Calculated properties

Within ωB97X-D3(BJ), gaseous GaCl3(NCMe)⁻ (doublet, in loosely held pieces, anion of: (acetonitrile)trichlorogallium) is found to have an E_ZPE of 1.350 eV.
A vacancy–Mg defect pair (V_{O}–Mg_{Hf}) in monoclinic HfO2 (P21/c, no. 14) (charge +1, spin 1/2, on the O site with 3 Hf at a mean 2.08 Å, about C1 symmetry, nucleus: Hf with 7 O at 2.04 to 2.26 Å, 4.62 Å from the atom with the most spin) was studied in r²SCAN on HSE06 geometries (remark: this charge is never the stable one; the isotropic part lacks core polarization), where its isotropic hyperfine coupling constant of ¹⁷⁷Hf equals 3.03 MHz and its ¹⁷⁷Hf anisotropic hyperfine parameter b (A∥ = a + 2b) equals 1.11 MHz.
Within r²SCAN ΔSCF on r²SCAN+rVV10 geometries, a Hf atom (in C9H24HfN3; bonded to 3 N, and to 2 O of the surface) of the adsorbed product of the step O-H* + Hf(NEtMe)4 → O-Hf(NEtMe)3* + HNEtMe on bixbyite-phase In2O3(111) after hydroxylation, with 3.4 OH/nm² in bridging positions (adsorbed at a surface density of 0.56 × 10¹⁴ per cm²) (remark: not checked against measurements; the product may have lower forms; less sure for a transition metal in a compound) is found to have a Hf 4f7/2 binding energy shift relative to Hf bonded to 4 N in gas-phase Hf(NEtMe)4 of -0.77 eV, an initial-state part of the Hf 4f7/2 shift (relative to Hf bonded to 4 N in gaseous Hf(NEtMe)4) of 0.01 eV and a final-state (screening) part of the Hf 4f7/2 shift (relative to Hf bonded to 4 N in gaseous Hf(NEtMe)4) of -0.78 eV.
A Zn atom (bonded to 4 O; 3.79 Å from the defect) at an O vacancy holding one H (charge -1; as H on metal; the missing O was bonded to 1 In, 1 Ga and 1 Zn; nearest metals Zn at 1.8 Å, In at 2.3 Å, Ga at 2.8 Å, Zn at 3.2 Å and Ga at 3.5 Å) in amorphous 1:3:2 indium-gallium-zinc oxide was studied in DFT (r2SCAN) (remark: such values missed their lab check; a learned potential made the glass; metals trap two of the electrons, and in HSE06 such forms are almost never as stable as charge +1; includes a lasting rearrangement of the glass), where its ⁶⁷Zn NMR quadrupolar coupling parameter C_Q equals -20.2 MHz and its quadrupolar asymmetry equals 0.30.